## interstitial In in Si-rich a-SiN:H (13 at.% H), q = 0, average of the lowest-energy sites of the cells
PBEsol on r2SCAN geometries results
remark: not checked against measurements; the glass is a bond-switching model; charge or spin leaves the guest in some cells
solution energy with bulk indium as the reference state: 1.65 eV
formation energy with μ_In set to the energy of an isolated In atom: -1.08 eV

## CuAl2 (space group I4/mcm), Br trapped at a vacancy of Cu, Br next to 6 Al and 2 Cu, one Al atom moved from its own site to a site of Cu, including the vacancy's formation, Br taken from HBr with release of H2, removed Cu referred to the pure element
r2SCAN+rVV10 on rescaled r2SCAN geometries results
remark: not checked against measurements
solution energy without ZPE correction: 2.94 eV
heat of solution with the ZPE correction calculated in r2SCAN: 2.94 eV

## ZrO₂ glass, one Ar atom, lowest-energy site in one cell, centered 1.65 Å from the nearest atom of the pristine glass, shortest contact Ar–O 2.69 Å
PBE0-D3(BJ) on r2SCAN+rVV10 geometries results
remark: not checked against measurements; a learned potential made the glass; bonds of the glass change
solution energy (relative to the free gas, negative if bound): 1.96 eV

## additional indium atom in the amorphous SiO₂ matrix, total charge +3, E_F halfway between the band edges, sample mean over cells with the metal at each cell's lowest-energy site
PBEsol on r2SCAN geometries results
remark: not checked against measurements; a learned potential made the glass
solution energy with bulk indium as the reference state: 6.61 eV
formation energy with μ_In set to the energy of an isolated In atom: 3.88 eV

## additional molybdenum atom in the amorphous W₂N matrix, initial guess: largest voids, structure relaxed, mean across sites
r2SCAN results
remark: not checked against measurements; a learned potential made the glass; the glass settled further at some sites
solution energy with bulk molybdenum as the reference state: 0.63 eV

## TiSi₂ (titanium silicide) (space group Fddd), Ni-for-Si substitution (Ni_Si), rich conditions defined by equilibrium with the elemental solids or by vacancy formation energies falling to zero, other intermetallic or compound phases disregarded
r2SCAN results
remark: not checked against measurements
solution energy of Ni under Ti-rich conditions, relative to bulk Ni: 0.38 eV
solution energy of Ni under Si-rich conditions, relative to bulk Ni: 1.18 eV

## Ta₂N (tantalum nitride) (space group P3̄1m), F bound to the N vacancy, lowest-energy V_N site, F coordination: 4 Ta + 2 N, incl. E_f(V_N), μ_F from HF with H₂ released, μ_N from pure N
RPBE on rescaled r2SCAN geometries results
remark: not checked against measurements
solution energy without ZPE correction: 4.77 eV
heat of solution with the ZPE correction calculated in r2SCAN: 4.75 eV

## additional magnesium atom in the amorphous Si₂N₂O matrix, total charge +1, E_F halfway between the band edges, sample mean over cells with the metal at each cell's lowest-energy site
PBEsol on r2SCAN geometries results
remark: not checked against measurements; a learned potential made the glass; the guest binds to a flaw of the glass in some cells; charge or spin leaves the guest in some cells
solution energy with bulk magnesium as the reference state: -0.23 eV
formation energy with μ_Mg set to the energy of an isolated Mg atom: -1.94 eV

## Ta (space group Im3̄m), substitutional Mn (Mn_Ta)
RPBE on r2SCAN geometries results
remark: not checked against measurements
impurity formation energy of Mn with μ_Mn = E_bulk(Mn): 0.04 eV

## an extra Ag atom in amorphous TiSi, relaxed from the largest voids, mean over sites
r2SCAN results
remark: not checked against measurements; a learned potential made the glass
solution energy with bulk silver as the reference state: 1.24 eV

## additional Na atom in BPSG containing three B and two P atoms for every 14 Si atoms, total charge +1, E_F halfway between the band edges, sample mean over cells with the metal at each cell's lowest-energy site
r2SCAN+rVV10 on r2SCAN geometries results
remark: not checked against measurements; the glass is a bond-switching model
solution energy with bulk sodium as the reference state: -2.52 eV
formation energy with μ_Na set to the energy of an isolated Na atom: -3.65 eV

## TaC (tantalum carbide) (space group Fm3̄m), interstitial F atom (Fᵢ), ground-state site, kick-out geometry with F on the C site, F neighbors: 6 Ta and 4 C, matrix C shifted off-lattice, F source gas: F₂
r2SCAN+rVV10 on rescaled r2SCAN geometries results
remark: not checked against measurements
solution energy without ZPE correction: 2.56 eV
heat of solution with the ZPE correction calculated in r2SCAN: 2.59 eV

## TiSi (titanium silicide) (space group Pnma), B bound to the Si vacancy, 2 Si and 7 Ti around B, counting Si vacancy formation relative to pure Si, B chemical potential set by its α-rhombohedral phase
r2SCAN results
remark: not checked against measurements
solution energy without ZPE correction: 0.53 eV

## Si₄₀O₄₀N₁₈C₁₀H₁₄ model of amorphous SiOCN with 11 at.% hydrogen, one N2 molecule, lowest-energy site in one cell, centered 3.18 Å from the nearest atom of the pristine glass, shortest contact N–H 2.84 Å
PBE0-D3(BJ) on r2SCAN+rVV10 geometries results
remark: not checked against measurements; the glass is a bond-switching model; for the intact gas, which may also react with the glass
solution energy (relative to the free gas, negative if bound): -0.34 eV

## Ti-Al compound TiAl₃ (space group I4/mmm), H bound to the Al vacancy, lowest-energy V_Al site, H coordination: 2 Ti + 2 Al, incl. E_f(V_Al), μ_H from H₂(g), μ_Al from pure Al
r2SCAN results
remark: not checked against measurements
solution energy without ZPE correction: 2.18 eV
E_sol (with ZPE): 2.19 eV

## ZrN (zirconium nitride) (space group Fm3̄m), Cl bound to the Zr vacancy, Cl coordinated by 6 N and 4 Zr, vacancy formation energy included, Cl referenced to Cl₂ gas and removed Zr to elemental Zr
r2SCAN results
remark: not checked against measurements
solution energy without ZPE correction: 5.45 eV
E_sol (with ZPE): 5.49 eV

## densified glassy SiO₂, one Ar atom, lowest-energy site in one cell, centered 2.43 Å from the nearest atom of the pristine glass, shortest contact Ar–O 2.75 Å
PBE0-D3(BJ) on r2SCAN+rVV10 geometries results
remark: not checked against measurements; the glass is a bond-switching model
solution energy (relative to the free gas, negative if bound): 0.36 eV

## extra Li atom in porous organosilicate glass (SiCOH) with two methyl groups to three Si, q = 0, average of the lowest-energy sites of the cells
DD-PBE0 on r2SCAN geometries results
remark: not checked against measurements; the glass is a bond-switching model
formation energy with μ_Li set to the energy of an isolated Li atom: -0.38 eV

## an extra Mg atom in hydrogenated amorphous silicon, with 10% H, charge 0, mean over cells' lowest sites
DD-PBE0 on r2SCAN geometries results
remark: not checked against measurements; a learned potential made the glass
formation energy with μ_Mg set to the energy of an isolated Mg atom: -1.86 eV

## TiN (titanium nitride) (space group Fm3̄m), B bound to the Ti vacancy, B coordinated by 3 N, vacancy formation energy included, referenced to α-rhombohedral B and elemental Ti
r2SCAN results
remark: not checked against measurements
solution energy without ZPE correction: 4.47 eV

## Ti₅Si₃ (titanium silicide) (space group P6₃/mcm), Sn-for-Ti substitution (Sn_Ti), energetically preferred inequivalent site, rich-limit μ set by the bulk elements or by vacancies forming spontaneously, secondary compounds excluded
optB86b-vdW on r2SCAN geometries results
remark: not checked against measurements
solution energy of Sn under Ti-rich conditions, relative to bulk Sn: 2.05 eV
solution energy of Sn under Si-rich conditions, relative to bulk Sn: 0.81 eV

## interstitial In in organosilicate glass (SiCOH) with a CH3/Si ratio of 2/3, total charge +1, E_F halfway between the band edges, sample mean over cells with the metal at each cell's lowest-energy site
r2SCAN+rVV10 on r2SCAN geometries results
remark: not checked against measurements; the glass is a bond-switching model
solution energy with bulk indium as the reference state: 0.69 eV
formation energy with μ_In set to the energy of an isolated In atom: -1.96 eV

## a-SiOC (9 at.% C, H-free, Si₄₂C₁₀O₆₄ supercell), one CH4 molecule, lowest-energy site in one cell, centered 3.15 Å from the nearest atom of the pristine glass, shortest contact H–O 2.77 Å
PBE0-D3(BJ) on r2SCAN+rVV10 geometries results
remark: not checked against measurements; the glass is a bond-switching model
solution energy (relative to the free gas, negative if bound): -0.38 eV

## a-SiOₓ with x = 1.5 and one extra Ga atom, q = 0, average of the lowest-energy sites of the cells
HSE06 on r2SCAN geometries results
remark: not checked against measurements; the glass is a bond-switching model; the glass settled further in some cells
formation energy with μ_Ga set to the energy of an isolated Ga atom: -0.46 eV

## TiAlN₂ (titanium aluminum nitride) (space group I4₁/amd), Li-for-Al substitution (Li_Al), atomically ordered alloy
PBEsol on r2SCAN geometries results
remark: not checked against measurements
dissolution energy of Li with elemental bulk Li and Al as reference states: -0.16 eV

## an extra Sb atom in amorphous SiO2, charge -1, Fermi level at mid-gap, mean over cells' lowest sites
r2SCAN+rVV10 on r2SCAN geometries results
remark: not checked against measurements; a learned potential made the glass
solution energy with bulk antimony as the reference state: 4.36 eV
formation energy with μ_Sb set to the energy of an isolated Sb atom: 1.56 eV

## an extra La atom in amorphous TaN, relaxed from the largest voids, mean over sites
r2SCAN results
remark: not checked against measurements; a learned potential made the glass
solution energy with bulk lanthanum as the reference state: -0.23 eV

## Ni3Al (space group Pm-3m), C trapped at a vacancy of Al, C next to 6 Ni, including the vacancy's formation, C taken from CH4 with release of H2, removed Al referred to the pure element
RPBE on rescaled r2SCAN geometries results
remark: not checked against measurements; run without spin, though r2SCAN would give the crystal moments
solution energy without ZPE correction: 4.45 eV
heat of solution with the ZPE correction calculated in r2SCAN: 3.93 eV

## an extra W atom in amorphous Pd78Cu6Si16, relaxed from the largest voids, mean over sites
r2SCAN results
remark: not checked against measurements; a learned potential made the glass
solution energy with bulk tungsten as the reference state: 1.26 eV
transition-state solution energy for the easiest hop, relative to bulk tungsten: 2.17 eV

## Si₃₂P₄O₇₄ model of phosphosilicate glass with one phosphorus atom per eight silicon atoms, one He atom, lowest-energy site in one cell, centered 3.04 Å from the nearest atom of the pristine glass, shortest contact He–O 3.05 Å
r2SCAN+rVV10 results
remark: not checked against measurements; the glass is a bond-switching model
solution energy (relative to the free gas, negative if bound): -0.04 eV
zero-point vibrational energy (ZPVE) correction to the solution energy: 0.01 eV

## additional thallium atom in the amorphous Si₃N₄ matrix, total charge +2, E_F halfway between the band edges, sample mean over cells with the metal at each cell's lowest-energy site
r2SCAN+rVV10 on r2SCAN geometries results
remark: not checked against measurements; a learned potential made the glass; charge or spin leaves the guest in some cells; the guest binds to a flaw of the glass in some cells; the glass settled further in some cells
solution energy with bulk thallium as the reference state: 3.21 eV
formation energy with μ_Tl set to the energy of an isolated Tl atom: 0.85 eV

## a-SiOₓ with x = 1.75 and one extra Zn atom, total charge +1, E_F halfway between the band edges, sample mean over cells with the metal at each cell's lowest-energy site
HSE06 on r2SCAN geometries results
remark: not checked against measurements; the glass is a bond-switching model
formation energy with μ_Zn set to the energy of an isolated Zn atom: 1.62 eV